Computed values

[r2SCAN+rVV10] amorphous SiO₂ surface with 4.1 fluorine atoms per square nanometer, etch step (*O)2SiF2 + CF3(g) → (*O)SiF2(CF3) + *O• (CF3• breaking the Si-O back bond, from the Si side), initial bond lengths of one Si at the site: Si–F 1.56, 1.58 Å and Si–O 1.60, 1.61 Å, 1.61 Å bond cleaved, 1.45 nm² cell (remark: one patch of a glass that a learned potential made; one site of one small amorphous model; the surface is metastable, as it has a lower form; charges from the smooth valence density): q_Bader(TS) summed over the atoms from the gas = -0.65 e, net charge of the gas-derived atoms from Bader analysis of the adsorbed product state = -0.68 e
[r2SCAN meta-GGA] Ru [P63/mmc], free-standing 0.7 nm thick (10-10) film, 6 atomic layers, both faces Ru-terminated and cut 0.78 Å above the next layer, with 8.7 Cl atoms/nm² adsorbed in an ordered layer on the top face, 300 K, current along [1-210], by projection on atomic spheres (remark: magnetic here, unlike the bulk, perhaps spuriously; functionals differ widely on its moments; the adsorbed atoms are so close that they probably repel and overlap): layer-resolved ballistic conductance fraction (layer 6 from the top) = 16.9 %
[rev-vdW-DF2//r2SCAN+rVV10] bare TiN(100), reaction Mo(NMe2)4 → C8H23MoN4* + H* (by C-H scission, on the surface's metal atoms; Mo(NMe2)4 = tetrakis(dimethylamido)molybdenum) at a full inhibitor layer of acetic acid (bound by AcOH → C2H3O2* + ½ H2; 5.6 per nm²), 1.78 nm² cell (remark: not checked against measurements; from a constrained structure, not a true saddle; its electronic state is in doubt): energy barrier with respect to the adsorbed state = 3.45 eV
[ωB97X-D3(BJ)] transition state of the gas-phase oxidative addition MoCp(CO)(NO) + SiH2Cl2 → Mo(SiH2Cl)CpCl(CO)(NO), singlet PES: imaginary frequency ν‡ (absolute value) = 98 1/cm, overall charge on the first reactant's atoms by Hirshfeld (stockholder) partitioning = 0.09 e
[r2SCAN meta-GGA] Si [Fd3̄m, cubic], (111) ISF, 3% compressive strain normal to the plane, including the work done against the constant normal stress, periodic repeat of 52 Å (remark: not checked against measurements; a shift away from the gap comes only from the repetition): computed bandgap narrowing = 0.000 eV, valence band maximum relative to that of the perfect crystal = -0.011 eV, conduction band offset relative to the perfect crystal (positive upward) = -0.011 eV
[r2SCAN meta-GGA] interfacial B at coincident Ru(0001)/low-quartz SiO₂(0001) (O-terminated), solute coverage 1 atom per 0.82 nm², 13:4 coincidence cell, 13.9° rotation, SiO₂ strained -0.9% and -0.9% (remark: not checked against measurements; an idealized interface, with no sites tried inside the SiO2; the fracture surfaces are metastable; the bare oxygen-rich face may have a lower form): bulk-to-free-surface segregation energy of an interstitial solute in ruthenium, onto the Ru fracture surface (negative ⇒ segregation favoured) = -1.19 eV
[HSE06 hybrid DFT] V_O + F near the interface of a-HfO₂ on a-InGaZnO₄, in the amorphous HfO₂, 1.9 Å away from interface 1 (remark: one site in one model; includes a wider rearrangement of the stack; a lower structure may be missing; not checked against measurements): F binding energy relative to interstitial F 5.5 Å into a-HfO₂, positive if bound, EF at the VBM of a-InGaZnO₄ = -3.07 eV, binding energy relative to interstitial F 5.5 Å into amorphous HfO₂, bound positive, midgap Fermi level of amorphous InGaZnO₄ = -0.45 eV, fluorine binding energy with respect to interstitial F 5.5 Å into amorphous HfO₂ (positive = bound), Fermi level at the conduction-band minimum of amorphous InGaZnO₄ = 0.65 eV
[ωB97X-D3(BJ)] gaseous TiF2(NH2)⁺, singlet, cation of: amidodifluorotitanium: Hirshfeld charge of the titanium atom = 1.14 e, Hirshfeld partial charge on each fluorine atom = -0.15 e, Hirshfeld charge of the amido ligand = 0.16 e
[r2SCAN meta-GGA] Ag [Fm-3m], Mo on Ag's site: local magnetic moment on the solute atom = 3.0 μB, change in total magnetic moment due to the defect = 3.5 μB
[harmonic transition-state theory on RPBE//rev-vdW-DF2] reaction CuO(dmap)* → CuO* + dmap* on Cu(111), dmap: 1-dimethylamino-2-propoxide: log10(kf/s⁻¹) at 200 °C = 4.0, log10(kf/s⁻¹) at 300 °C = 5.6, log10(kf/s⁻¹) at 400 °C = 6.7, base-10 logarithm of the per-site reverse rate constant in s⁻¹ at 300 °C and unit coverages = 12.1
[ωB97X-D3(BJ)] gaseous Co2(CO)8, name: dicobalt octacarbonyl: Hirshfeld partial charge on each cobalt atom = -0.07 e, lowest Hirshfeld charge on any carbonyl ligand = 0.01 e, highest net charge on an individual carbonyl ligand from Hirshfeld population analysis = 0.02 e
[HSE06 on r2SCAN+rVV10 geometries] HfO₂ (Pbcn, SG 60) with neodymium at 6.25% of cation sites, charge neutrality being kept by oxygen vacancies at 1.56% of oxygen sites, zero pressure, one Hf₃₀Nd₂O₆₃ SQS (remark: not checked against measurements): energy difference from the polar Pca2_1 phase, E − E(Pca2_1) = 23.2 meV per formula unit
[HSE06 on r2SCAN geometries] amorphous indium gallium zinc oxide with an atomic ratio of In:Ga:Zn = 1:1:2, O atom (bonded to 2 In and 2 Zn; 3.90 Å from the defect) at an O vacancy holding one H (charge +1; as H on metal; the missing O was bonded to 3 In and 1 Zn; nearest metals Zn at 1.9 Å, In at 2.2 Å, In at 2.3 Å, In at 2.7 Å and Zn at 3.6 Å) (remark: such values missed their lab check; a learned potential made the glass; includes a lasting rearrangement of the glass; the sign means little, as η is near 1): ¹⁷O C_Q = -1.55 MHz
[HSE06 on r2SCAN geometries] amorphous InGaZnO4 (cooled at 270 K/ps), O atom (bonded to 1 In and 2 Ga; 1.98 Å from the defect) at interstitial H (charge -1; as a hydroxyl; nearest metals In at 2.6 Å, In at 2.7 Å, Ga at 2.8 Å, In at 2.8 Å and In at 3.0 Å) (remark: such values missed their lab check; a learned potential made the glass; metals trap two of the electrons, and in HSE06 such forms are almost never as stable as charge +1; includes a lasting rearrangement of the glass; the sign means little, as η is near 1): ¹⁷O C_Q = 4.29 MHz
[HSE06 hybrid DFT] an O vacancy near the interface of amorphous HfO2 on amorphous In2O3, 1.6 Å into the amorphous In2O3 from interface 2, at a site bonded to 4 In, Fermi level at the VBM of amorphous In2O3, against O2 molecules (remark: one site in one model; not checked against measurements): formation energy (q = 0) = 3.78 eV
[ωB97X-D3(BJ)] gaseous GaCl(OH)2, name: chlorodihydroxogallium: Ga–Cl separation = 2.133 angstrom, Ga–O distance (center to ligand) = 1.766 angstrom, bond angle ∠(Cl–Ga–O) = 120 °, θ_O-Ga-O = 119 °
[r2SCAN+rVV10] W_5/β-Si₃N₄(0001) (bare surface), putative global minimum, unreacted with the surface (remark: this method missed its lab check; the surface is metastable, as it has a lower form; the flat form isn't level): binding energy per atom relative to isolated adatoms (positive = bound) = -0.10 eV, reaction energy for cluster(N) → cluster(N−1) + isolated adatom, all adsorbed = -0.19 eV, formation energy per atom relative to the bulk metal = 1.76 eV, binding energy per atom relative to free atoms (positive = bound) = 6.59 eV
[RPBE] Σ99 (7 7 10)[1-10] symmetric tilt grain boundary in bcc W (remark: the same calculation in r2SCAN missed its lab check): γGB = 2.269 J m-2
[r2SCAN ΔSCF] amorphous indium gallium zinc oxide with an atomic ratio of In:Ga:Zn = 4:2:3, O atom (of a hydroxyl; neighbours Ga at 1.87 Å (which has 4 O), Zn at 1.96 Å (4 O); H at 0.999 Å; 1.0 Å from the defect) at interstitial H (charge -1; as a hydroxyl; nearest metals Ga at 2.4 Å, Zn at 2.6 Å, Zn at 2.8 Å, In at 2.9 Å and Ga at 3.0 Å) (remark: a learned potential made the glass; metals trap two of the electrons, and in HSE06 such forms are almost never as stable as charge +1; without the cell's charged background, about 0.2 eV higher per unit of positive charge): O 1s chemical shift in binding energy, referenced to the average of all O sites in the defect-free film = 1.86 eV
[rev-vdW-DF2] reaction IrH(PF3)4(g) + 2 SiH3Cl(g) → IrSi(s) + 4 PF3(g) + SiCl2(g) + 7/2 H2(g) (remark: this method missed its lab check, putting depositions too far uphill): electronic energy of reaction = 1.79 eV, ΔG_rxn (200 °C, each gas at 1 bar) = -2.33 eV, ΔG_rxn (300 °C, each gas at 1 bar) = -3.10 eV, ΔG_rxn (400 °C, each gas at 1 bar) = -3.86 eV
[PBEsol ΔSCF on r2SCAN+rVV10 geometries] OH-terminated m-HfO₂(1̄11) (terminal OH: 2.3 nm⁻², bridging OH: 2.3 nm⁻²), N atom (in C6H18N3Zr; bonded to 2 C and Zr, and to Hf of the surface; one of 2 alike) of reacted Zr(NMe2)4 (split into C6H18N3Zr (on Hf and O) and C2H7N (with H from the slab, with no bond to the surface)), surface concentration Γ = 0.76 nm⁻² (remark: its lab check passed, but had no case like this; other products may be lower): nitrogen 1s ionisation energy referred to the adsorbate-free surface's vacuum level after calibration against a single measured line = 403.16 eV
[RPBE//r2SCAN+rVV10] clean InP(001) with the (2×4) mixed-dimer reconstruction, neutral Zn atom on In's site, surface supercell of 2.77 nm² (remark: r2SCAN+rVV10 missed its lab check): surface segregation energy from the 6th atomic layer, negative if favorable = -0.08 eV, segregation energy from the sixth atomic layer to the second atomic layer (a fourfold site next to two cations) (negative if favourable) = -0.13 eV, segregation energy from the sixth atomic layer to the second atomic layer (a threefold site next to one cation) (negative if favourable) = -0.37 eV, fourth-layer segregation energy, referenced to the sixth layer, negative if favourable = -0.07 eV
[optB88-vdW//rev-vdW-DF2] reaction NbI₅* + SiI₃* → NbI₄* + SiI₄* on the Si-terminated NbSi₂(101̄2) surface (remark: the same calculation in rev-vdW-DF2 missed its lab check; close to its periodic image, so may depend on the cell's size; further bonds break past the saddle): ETS − EIS, with the reactants adsorbed separately as the initial state = 0.54 eV
[RPBE] C-segregated Rh(111)/TiN(001) coincidence interface, solute coverage 1 atom per 1.00 nm², 16:11 coincidence cell, 4.3° rotation, TiN strained 2.4% and -0.8% (remark: not checked against measurements; an idealized interface, with no sites tried inside the TiN): impurity segregation energy at the preferred site with respect to an interstitial position in bulk Rh (negative = exothermic) = -0.54 eV